r2SCAN, calibrated predicts that Sb(SO4)Cl (P21/m) (element: Sb) has an IS (121Sb) of -7.81 mm/s. PBEsol against the same mixture gives LiCa2Pd2 (Immm) (compare: mixture) an E(compound) − E(competing-phase mixture) in PBEsol of -20 meV/atom. r2SCAN with spin-orbit coupling predicts that Bi2SI (R-3m) has an Eg (r2SCAN+SOC) of 0.07 eV and a non-trivial energy gap calculated with r2SCAN of 0.00 eV. DFT (r2SCAN) predicts that AcRu2In2B (P4/mmm) has a magnetic moment of 0.00 μB/atom.